With binary-encounter-Bethe (BEB) theory on G0W0 levels//ωB97X-D3(BJ), we obtain for gaseous Zr(SiH3)4 (name: tetrakis(silyl)zirconium) (remark: not checked against measurements) a total EI cross section (70 eV) of 24.9 Å², a total EI cross section (100 eV) of 22.9 Å², a total EI cross section (200 eV) of 16.7 Å², a total EI cross section (500 eV) of 9.21 Å² and a total EI cross section (1000 eV) of 5.44 Å². With binary-encounter-Bethe (BEB) theory on G0W0 levels//ωB97X-D3(BJ), we obtain for gaseous CrS2 (name: chromium disulfide) (remark: not checked against measurements; spin-contaminated) a total EI cross section (70 eV) of 11.9 Å², a total EI cross section (100 eV) of 11.4 Å², a total EI cross section (200 eV) of 8.90 Å², a total EI cross section (500 eV) of 5.22 Å² and a total EI cross section (1000 eV) of 3.17 Å². Calculations on gaseous Co(EtCp)F (name: (ethylcyclopentadienyl)fluorocobalt) with binary-encounter-Bethe (BEB) theory on Hartree-Fock orbitals with an ωB97M-V threshold (remark: not checked against measurements; its ionization threshold is unsure) yield a total EI cross section (70 eV) of 18.2 Å², a total EI cross section (100 eV) of 18.2 Å², a total EI cross section (200 eV) of 15.3 Å², a total EI cross section (500 eV) of 9.44 Å² and a total EI cross section (1000 eV) of 5.87 Å². With binary-encounter-Bethe (BEB) theory on G0W0 levels//ωB97X-D3(BJ), we obtain for gaseous SnH2(CO) (name: carbonyldihydridotin) (remark: not checked against measurements) a total EI cross section (70 eV) of 8.37 Å², a total EI cross section (100 eV) of 7.83 Å², a total EI cross section (200 eV) of 5.92 Å², a total EI cross section (500 eV) of 3.38 Å² and a total EI cross section (1000 eV) of 2.03 Å². With binary-encounter-Bethe (BEB) theory on G0W0 levels//ωB97X-D3(BJ), we obtain for gaseous GeF(dmamp) (name: (1-dimethylamino-2-methyl-2-propoxo)fluorogermanium) (remark: not checked against measurements) a total EI cross section (70 eV) of 25.2 Å², a total EI cross section (100 eV) of 24.8 Å², a total EI cross section (200 eV) of 20.1 Å², a total EI cross section (500 eV) of 12.0 Å² and a total EI cross section (1000 eV) of 7.28 Å². Calculations on gaseous IrMe(CO)4 (name: tetracarbonyl(methyl)iridium) with binary-encounter-Bethe (BEB) theory on G0W0 levels//ωB97X-D3(BJ) (remark: not checked against measurements) yield a total EI cross section (70 eV) of 21.1 Å², a total EI cross section (100 eV) of 21.1 Å², a total EI cross section (200 eV) of 17.6 Å², a total EI cross section (500 eV) of 10.8 Å² and a total EI cross section (1000 eV) of 6.63 Å². Calculations on gaseous Te(vinyl)Cl (name: chloro(vinyl)tellurium) with binary-encounter-Bethe (BEB) theory on G0W0 levels//ωB97X-D3(BJ) (remark: not checked against measurements) yield a total EI cross section (70 eV) of 14.1 Å², a total EI cross section (100 eV) of 13.2 Å², a total EI cross section (200 eV) of 9.93 Å², a total EI cross section (500 eV) of 5.59 Å² and a total EI cross section (1000 eV) of 3.33 Å². With binary-encounter-Bethe (BEB) theory on G0W0 levels//ωB97X-D3(BJ), we obtain for gaseous Zr(NHtBu)(OMe)3 (name: (tert-butylamido)trimethoxozirconium) (remark: not checked against measurements) a total EI cross section (70 eV) of 34.3 Å², a total EI cross section (100 eV) of 33.7 Å², a total EI cross section (200 eV) of 27.1 Å², a total EI cross section (500 eV) of 16.1 Å² and a total EI cross section (1000 eV) of 9.79 Å². Calculations on gaseous Zr(OMe)3(OSiMe3) (name: trimethoxo(trimethylsiloxo)zirconium) with binary-encounter-Bethe (BEB) theory on G0W0 levels//ωB97X-D3(BJ) (remark: not checked against measurements) yield a total EI cross section (70 eV) of 34.1 Å², a total EI cross section (100 eV) of 33.5 Å², a total EI cross section (200 eV) of 27.0 Å², a total EI cross section (500 eV) of 16.0 Å² and a total EI cross section (1000 eV) of 9.75 Å². Calculations on gaseous Sb(SiH3)3 (name: tris(silyl)antimony) with binary-encounter-Bethe (BEB) theory on G0W0 levels//ωB97X-D3(BJ) (remark: not checked against measurements) yield a total EI cross section (70 eV) of 19.3 Å², a total EI cross section (100 eV) of 17.5 Å², a total EI cross section (200 eV) of 12.6 Å², a total EI cross section (500 eV) of 6.84 Å² and a total EI cross section (1000 eV) of 4.01 Å². Calculations on gaseous MoCl5(py) (name: pentachloro(pyridine)molybdenum) with binary-encounter-Bethe (BEB) theory on Hartree-Fock orbitals with an ωB97M-V threshold (remark: not checked against measurements; its ionization threshold is unsure) yield a total EI cross section (70 eV) of 30.1 Å², a total EI cross section (100 eV) of 29.4 Å², a total EI cross section (200 eV) of 23.3 Å², a total EI cross section (500 eV) of 13.6 Å² and a total EI cross section (1000 eV) of 8.26 Å². Calculations on gaseous CdI (name: cadmium monoiodide) with binary-encounter-Bethe (BEB) theory on G0W0 levels//ωB97X-D3(BJ) (remark: not checked against measurements) yield a total EI cross section (70 eV) of 10.7 Å², a total EI cross section (100 eV) of 9.94 Å², a total EI cross section (200 eV) of 7.61 Å², a total EI cross section (500 eV) of 4.45 Å² and a total EI cross section (1000 eV) of 2.71 Å². Calculations on gaseous MnCp(OH) (name: (cyclopentadienyl)(hydroxo)manganese) with binary-encounter-Bethe (BEB) theory on G0W0 levels//ωB97X-D3(BJ) (remark: not checked against measurements) yield a total EI cross section (70 eV) of 17.5 Å², a total EI cross section (100 eV) of 17.4 Å², a total EI cross section (200 eV) of 14.3 Å², a total EI cross section (500 eV) of 8.73 Å² and a total EI cross section (1000 eV) of 5.39 Å². Calculations on gaseous ReOBr (name: bromooxorhenium) with binary-encounter-Bethe (BEB) theory on G0W0 levels//ωB97X-D3(BJ) (remark: not checked against measurements) yield a total EI cross section (70 eV) of 11.3 Å², a total EI cross section (100 eV) of 10.9 Å², a total EI cross section (200 eV) of 8.61 Å², a total EI cross section (500 eV) of 5.06 Å² and a total EI cross section (1000 eV) of 3.07 Å². With binary-encounter-Bethe (BEB) theory on G0W0 levels//ωB97X-D3(BJ), we obtain for gaseous Ti(tBu)(OMe)3 (name: (tert-butyl)trimethoxotitanium) (remark: not checked against measurements) a total EI cross section (70 eV) of 31.1 Å², a total EI cross section (100 eV) of 30.6 Å², a total EI cross section (200 eV) of 24.7 Å², a total EI cross section (500 eV) of 14.7 Å² and a total EI cross section (1000 eV) of 8.94 Å². With binary-encounter-Bethe (BEB) theory on G0W0 levels//ωB97X-D3(BJ), we obtain for gaseous TeCl3 (name: tellurium trichloride) (remark: not checked against measurements) a total EI cross section (70 eV) of 15.4 Å², a total EI cross section (100 eV) of 14.5 Å², a total EI cross section (200 eV) of 10.9 Å², a total EI cross section (500 eV) of 6.12 Å² and a total EI cross section (1000 eV) of 3.64 Å².